Calculated properties

At the HSE06 level, CdZn3S3Te (P3m1) (+1.5% uniaxial strain along [1-100], other dimensions held) (remark: without LO-TO splitting) shows a highest optical phonon frequency at Γ of 327 cm⁻¹.

At the HSE06 level, Ta4ZnC2S (P-6m2) shows a D(E) averaged from about 0.2 eV below to about 0.2 eV above EF of 0.351 states/eV per atom.

According to r²SCAN+rVV10, intermetallic RhPd2Sn (P4/mmm) has a calculated energy gap of 0.00 eV.

According to LDA, Sc2CdGa (Fm-3m) (on the lattice of Sc2ZnGa) has a D(E) averaged from about 0.2 eV below to about 0.2 eV above EF of 0.804 states/eV per atom and a mean Fermi speed of 2.393 10⁵ m/s.

According to r²SCAN, Mg2ZrTiO6 (magnesium zirconium titanium oxide) (C2/m) (remark: without LO-TO splitting) has a highest optical phonon frequency at Γ of 797 cm⁻¹.

At the PBEsol level, intermetallic TaVCu6Zn4 (I4/mmm) shows a D(E) averaged from about 0.4 eV below to about 0.4 eV above EF of 0.489 states/eV per atom.

According to PBEsol, AgAuO2 (Pmmm) has a D(E) averaged from about 0.2 eV below to about 0.2 eV above EF of 0.316 states/eV per atom, a mean Fermi speed of 3.177 10⁵ m/s and a directionally averaged resistivity–mean free path product of 28.71 10⁻¹⁶ Ω m².

At the rSCAN level, intermetallic NbW (P4/nmm) shows a D(E) averaged from about 0.2 eV below to about 0.2 eV above EF of 0.575 states/eV per atom and a mean Fermi speed of 7.513 10⁵ m/s.

According to LDA, intermetallic Nb2PtPd3 (Pmm2) has a D(E) averaged from about 0.2 eV below to about 0.2 eV above EF of 0.611 states/eV per atom.

According to MACE-MPA-0 (machine-learned potential), SnSiO4 (I-4) (+4.5% biaxial strain in the (001) plane, other dimensions held) has an E_strain of 11.95 meV atom⁻¹ and a mean biaxial stress (tension positive) of 2.320 GPa.

According to HSE06, intermetallic CuNi3 (Fmmm) (remark: doubtful) has a cell volume per atom of 11.4 Å³ per atom.

At the r²SCAN level, AgInGeTeS3 (P1) shows a longitudinal wave velocity of the polycrystalline aggregate of 3.350 km s⁻¹, a S-wave velocity of the polycrystalline material of 1.744 km s⁻¹ and a ΘD (elastic) of 193.1 K.

At the MACE-MPA-0 (machine-learned potential) level, intermetallic LaNiAl (C2/m) shows a Voigt–Reuss–Hill shear modulus of 24.92 GPa, an E_Hill of 65.30 GPa, a Poisson's ratio from the Hill-averaged bulk and shear moduli of 0.310, a longitudinal wave velocity of the polycrystalline aggregate of 3.922 km s⁻¹, a S-wave velocity of the polycrystalline material of 2.058 km s⁻¹ and a ΘD (elastic) of 247.9 K. In experiments on LaNiAl (phase not stated), the Debye temperature is 228 K (calorimetric, heat capacity).

According to r²SCAN+SOC, intermetallic TiTaNb6 (Amm2) (on the lattice of TiTaW6) has a D(E) averaged from about 0.2 eV below to about 0.2 eV above EF of 1.341 states/eV per atom.

According to LDA, K2HfNbO6 (Fm-3m) has a cell volume per atom of 13.0 Å³ per atom.

At the LDA level, Ag2GaAlS4 (silver gallium aluminum sulfide) (I-4) shows a cell volume per atom of 20.3 Å³ per atom.